DFT results

VF4, O substituting for F (1-fold site) in a sheet, 12.5% O / DFT-LDA (remark: doubtful) / lattice parameter a 4.625 Å / unit cell dimension b 5.504 Å / height difference Δz between the highest and lowest atoms 3.167 Å / mean dopant–nearest-neighbour distance 1.582 Å
ScHfSi in P63/mmc, (10-10) surface, 4.0 Å film / DFT (PBEsol) / density of states within about 0.2 eV of the Fermi energy 1.564 states/eV per atom
Si₃C in Imm2, No. 44, (110) surface plane, 12.9 Å thin film / PET-OMat-S (machine-learned potential) / surface energy γ 1.41 J/m2
HfZrSe4 in P2/c / HSE06@PBE / computed bandgap energy 1.20 eV